Computed values

r2SCAN predicts that the (110) surface of Ag3FeF8 in P1 (ending in 2 F over F and F) has a work function φ of 8.2 eV.

r2SCAN gives the CaAu3Ga(100) surface in No. 205 (Au termination above CaGa) a work function φ of 3.7 eV.

r2SCAN+rVV10 predicts that the SbTeSe(100) surface in No. 12 (Te termination above Se) has a work function φ of 5.4 eV.

r2SCAN gives the CrRhSnO6(001) surface in No. 102 (SnO2 termination above RhO2) a work function φ of 5.5 eV.

r2SCAN gives the (101) surface of Sr2Bi2Ti2OF2 in I4/mmm (ending in TiO over Sr) a work function φ of 2.4 eV.

r2SCAN gives the (10-11) surface of Y5Ge3 in P63/mcm (ending in half a plane of Y over Ge, Y, YGe, Y, Ge and 2 Y) a work function φ of 3.1 eV.

r2SCAN gives the TiNiP(001) surface in No. 62 (Ti termination above P) a work function φ of 3.8 eV.

r2SCAN predicts that the (110) surface of TbIr4B4 in P42/n (ending in Ir over B) has a work function φ of 4.5 eV.

r2SCAN gives the MgZr3C2(0001) surface in No. 194 (Zr termination above C) a work function φ of 4.5 eV.

r2SCAN predicts that the (001) surface of Ir2NiSi in I4/mcm (ending in 2 Ir over NiSi) has a work function φ of 5.2 eV.

r2SCAN gives the (101) surface of Li4TaO5 in I4/m (ending in O over Li, O and Ta) a work function φ of 7.2 eV.

r2SCAN gives the (131) surface of Mn3Ni2RhP3 in Amm2 (ending in 2 P over 2 Mn) a work function φ of 4.5 eV.

r2SCAN+rVV10 predicts that the (0001) surface of C in P63/mmc (ending in C over C and C) has a work function φ of 4.3 eV. As measured, C (graphite) has a work function of 4.47 eV ((0001) face, highly oriented pyrolytic graphite, tape-cleaved reference, UPS).

r2SCAN gives the NdCr4Al8(101) surface in No. 139 (Al termination above Al and Cr2Al2) a work function φ of 4.4 eV.

r2SCAN predicts that the Ti5Si3B(10-11) surface in No. 193 (TiSi termination above TiSi and TiSi) has a work function φ of 3.6 eV.

r2SCAN predicts that the Dy5S7(101) surface in No. 12 (S termination above S, S and Dy) has a work function φ of 3.9 eV.

r2SCAN gives the Hf2Ta2C3(100) surface in No. 12 (HfTa termination above 2 C) a work function φ of 4.8 eV.

r2SCAN gives the 6H-BaRuO3(10-11) surface in No. 194 (BaO termination above Ru) a work function φ of 2.6 eV.

r2SCAN gives the (100) surface of VIr3 in Pm-3m (ending in VIr over 2 Ir) a work function φ of 5.2 eV.

r2SCAN gives the ThAu2Si2(103) surface in No. 139 (Au termination above Si) a work function φ of 3.9 eV.

r2SCAN gives the (101) surface of SrNi2Ge2 in I4/mmm (ending in half a plane of Sr over Ni) a work function φ of 2.5 eV.

r2SCAN predicts that the NiRhBO5(110) surface in No. 9 (Ni termination above O) has a work function φ of 6.7 eV.

r2SCAN predicts that the ScHf6N8(110) surface in No. 225 (half a layer of Hf4N4 termination above ScHf2N4) has a work function φ of 3.5 eV.

r2SCAN gives the (111) surface of Ca3Tl in Fm-3m (ending in Ca over Ca and Tl) a work function φ of 2.9 eV.

r2SCAN gives the Rh4In3Ga(001) surface in No. 123 (half a layer of In termination above Rh and In) a work function φ of 3.9 eV.

r2SCAN gives the epsilon-Ti2N(001) surface in No. 136 (half a layer of Ti2N termination above Ti2N) a work function φ of 3.0 eV.

r2SCAN predicts that the (100) surface of TiW3N4 in Pm-3m (ending in TiWN2 over W2N2) has a work function φ of 3.6 eV.

r2SCAN predicts that the Heusler Ru2TiSn(111) surface in No. 225 (half a layer of Ti termination above Ru) has a work function φ of 3.4 eV.

r2SCAN gives the (001) surface of Y2RuZn in P4/mmm (ending in Y over Ru) a work function φ of 3.0 eV.

r2SCAN gives the MgCrPd6(100) surface in No. 123 (4 Pd termination above MgCrPd2) a work function φ of 4.9 eV.

r2SCAN predicts that the ThAu2(0001) surface in No. 191 (Th termination above 2 Au) has a work function φ of 2.8 eV.

r2SCAN predicts that the A15 Nb3Ir(110) surface (half a layer of Nb termination above Nb and Ir) has a work function φ of 4.0 eV.